Computed values

## adsorbate-free W(110), O atom (bonded to H and C, and to W of the surface) of intact adsorbed EtCOOH, adsorbate coverage of 0.88 per nm²
r2SCAN ΔSCF on r2SCAN+rVV10 geometries results
remark: its lab check passed, but had no case like this
E_B(O 1s) (E_F = 0, calibrated to one experimental line): 533.30 eV

## OH-terminated amorphous InGaZnO4 (6.9 OH nm⁻²), surface O atom (bonded to Ga, and to Si of the adsorbate; 0.4 Å below the adsorbate-free surface's top heavy atom; one of 2 alike) beside the adsorbed product of the step O-H* + O-SiMe2(NMe2)* → (O)2SiMe2* + HNMe2 (earlier: SiMe2(NMe2)2 binds at O-H and loses NMe2 as HNMe2), adsorbate coverage of 0.86 per nm²
HSE06 ΔSCF on r2SCAN+rVV10 geometries results
remark: its lab check passed, but had no case like this; one small patch, and a learned potential made the glass; the surface is metastable, as it has a lower form; the product may have lower forms
O 1s binding energy (referenced to the vacuum level of the adsorbate-free surface, calibrated to one measured line): 535.39 eV
E_B(O 1s) − E_B(substrate O 1s): 0.86 eV

## hydroxylated α-Al2O3(0001), with 15.3 bridging OH per nm², surface O atom (bonded to H and 2 Al, and to Ti of the adsorbate; donating 2 H bonds to O; level with the adsorbate-free surface's top heavy atom; O-Al 1.89 to 2.00 Å, O-adsorbate Ti 2.12 Å) beside the adsorbed product of the step O-H* + TiCl4 → O-TiCl3* + HCl, coverage 0.73 per nm²
PBEsol ΔSCF on r2SCAN+rVV10 geometries results
remark: its lab check passed, but had no case like this; the product may have lower forms
O 1s binding energy (referenced to the vacuum level of the adsorbate-free surface, calibrated to one measured line): 536.10 eV
E_B(O 1s) − E_B(substrate O 1s): 1.76 eV

## OH-terminated α-cristobalite SiO2(101) bearing 4.9 single Si–OH groups per square nanometer, O atom (in Cl2HOSi; bonded to H and Si; accepting an H bond from O, donating an H bond to O) of the adsorbed product of the step O-SiCl3* + H2O → O-SiCl2(OH)* + HCl (earlier: SiCl4 binds at O-H and loses Cl as HCl), adsorbate coverage of 0.61 per nm²
r2SCAN ΔSCF on r2SCAN+rVV10 geometries results
remark: its lab check passed, but had no case like this; the product may have lower forms
O 1s binding energy (referenced to the vacuum level of the adsorbate-free surface, calibrated to one measured line): 538.53 eV
E_B(O 1s) − E_B(substrate O 1s): 0.56 eV
initial-state term of ΔE_B(O 1s) relative to the substrate line: 0.22 eV
O 1s core-level shift from the substrate line (final-state part only): 0.34 eV

## hydroxylated m-HfO2(-111) slab with 2.3 singly coordinated and 2.3 bridge-bonded OH groups per nm² of surface, surface O atom (bonded to 2 Hf, and to C of the adsorbate; 0.8 Å below the adsorbate-free surface's top heavy atom) beside intact adsorbed CF3COOH, adsorbate coverage of 0.76 per nm²
PBEsol ΔSCF on r2SCAN+rVV10 geometries results
remark: its lab check passed, but had no case like this; at best metastable, as a reacted form is lower; a bond of the surface opens
O 1s binding energy (referenced to the vacuum level of the adsorbate-free surface, calibrated to one measured line): 536.85 eV
E_B(O 1s) − E_B(substrate O 1s): 1.51 eV

## hydroxylated rutile SnO2(110), with 4.7 terminal OH and 4.7 bridging OH per nm², surface O atom (bonded to H and 2 Sn; donating an H bond to O; 0.7 Å below the surface's top heavy atom; one of 6 alike)
r2SCAN ΔSCF on r2SCAN+rVV10 geometries results
remark: its lab check passed, but had no case like this
E_B(O 1s) (E_vac = 0, calibrated to one experimental line): 537.29 eV
E_B(O 1s) − E_B(substrate O 1s): 1.28 eV
initial-state term of ΔE_B(O 1s) relative to the substrate line: 0.56 eV
O 1s core-level shift from the substrate line (final-state part only): 0.72 eV

## Si(100)-(2×1), with one OH and one H on each dimer, and every OH on the same side of the row, surface O atom (bonded to Si, and to Mo of the adsorbate; level with the adsorbate-free surface's top heavy atom) beside the adsorbed product of the step O-H* + MoO2Cl2 → O-MoO2Cl* + HCl, coverage 0.85 per nm²
PBEsol ΔSCF on r2SCAN+rVV10 geometries results
remark: its lab check passed, but had no case like this; the product may have lower forms
O 1s binding energy (referenced to the vacuum level of the adsorbate-free surface, calibrated to one measured line): 536.16 eV

## hydroxylated (0001) surface of wurtzite ZnO with 5.6 bridging OH groups per nm², surface O atom (bonded to H and 2 Zn; accepting an H bond from O; 0.1 Å above the adsorbate-free surface's top heavy atom) beside the adsorbed product of the step O-H* + Zr(NMe2)4 → O-Zr(NMe2)3* + HNMe2, adsorbate coverage of 0.92 per nm²
HSE06 ΔSCF on r2SCAN+rVV10 geometries results
remark: its lab check passed, but had no case like this; the slab has an unscreened polarization field; the slab's own field lowers the top's lines by roughly 0.2 eV against the substrate's; the product may have lower forms
O 1s binding energy (referenced to the vacuum level of the adsorbate-free surface, calibrated to one measured line): 534.58 eV
E_B(O 1s) − E_B(substrate O 1s): 1.46 eV

## Ir(111) with a quarter monolayer of O adsorbed at fcc hollows in a (2×2) pattern, surface O atom (bonded to Ir, and to C and Al of the adsorbate; 0.9 Å above the adsorbate-free surface's top heavy atom) beside reacted AlEt3 (split into C4H10Al (on Ir and O) and C2H5 (on O)), adsorbate coverage of 0.98 per nm²
r2SCAN ΔSCF on r2SCAN+rVV10 geometries results
remark: its lab check passed, but had no case like this; other products may be lower
E_B(O 1s) (E_F = 0, calibrated to one experimental line): 531.05 eV

## O-covered Mo(110) (0.50 ML, threefold sites, 2×1), O atom (bonded to C, and to 2 Mo of the surface; O-C 1.19 Å, O-surface Mo 2.40 to 2.56 Å) of intact adsorbed Mo(CO)6, adsorbate coverage of 0.89 per nm²
PBEsol ΔSCF on r2SCAN+rVV10 geometries results
remark: its lab check passed, but had no case like this; at best metastable, as a reacted form is lower
E_B(O 1s) (E_F = 0, calibrated to one experimental line): 532.74 eV

## hydroxylated m-ZrO2(-111) slab with 4.5 bridge-bonded OH per nm² of surface, surface O atom (bonded to 2 Zr, and to Zr of the adsorbate; 0.4 Å below the adsorbate-free surface's top heavy atom) beside the adsorbed product of the step (O)2Zr(C5H5)(NMe2)* + H2O → (O)2Zr(C5H5)(OH)* + HNMe2 (earlier: ZrCp(NMe2)3 binds at O-H and loses NMe2 as HNMe2, then the grafted group loses NMe2 as HNMe2 to another O-H), adsorbate coverage of 0.75 per nm²
r2SCAN ΔSCF on r2SCAN+rVV10 geometries results
remark: its lab check passed, but had no case like this; the product may have lower forms
O 1s binding energy (referenced to the vacuum level of the adsorbate-free surface, calibrated to one measured line): 534.34 eV
E_B(O 1s) − E_B(substrate O 1s): -0.32 eV
initial-state term of ΔE_B(O 1s) relative to the substrate line: -0.27 eV
O 1s core-level shift from the substrate line (final-state part only): -0.05 eV

## (010)-oriented β-Ga2O3 with a hydroxylated surface (terminal OH: 5.8 × 10¹⁴ cm⁻², bridging OH: 5.8 × 10¹⁴ cm⁻²), surface O atom (bonded to 2 Ga, and to Hf of the adsorbate; 1.6 Å below the adsorbate-free surface's top heavy atom) beside the adsorbed product of the step O-H* + Hf(NEtMe)4 → O-Hf(NEtMe)3* + HNEtMe, adsorbate coverage of 0.73 per nm²
HSE06 ΔSCF on r2SCAN+rVV10 geometries results
remark: its lab check passed, but had no case like this; the product may have lower forms
O 1s binding energy (referenced to the vacuum level of the adsorbate-free surface, calibrated to one measured line): 535.30 eV
E_B(O 1s) − E_B(substrate O 1s): -0.45 eV

## 4H-SiC(0001), with one OH on each top Si atom, surface O atom (bonded to Si, and to Si of the adsorbate; 0.1 Å above the adsorbate-free surface's top heavy atom) beside the adsorbed product of the step O-H* + SiMe3(NMe2) → O-SiMe3* + HNMe2, coverage 1.02 per nm²
HSE06 ΔSCF on r2SCAN+rVV10 geometries results
remark: its lab check passed, but had no case like this; an idealized termination; the product may have lower forms
O 1s binding energy (referenced to the vacuum level of the adsorbate-free surface, calibrated to one measured line): 536.14 eV

## amorphous Al2O3 on the (001) surface of bixbyite In2O3, mean line of the regular O atoms inside the bixbyite In2O3 in a stack
PBEsol ΔSCF on HSE06 geometries results
remark: one small model of the interface
core-level O 1s binding energy (from the valence band maximum of bixbyite In2O3, calibrated to one measured line): 528.20 eV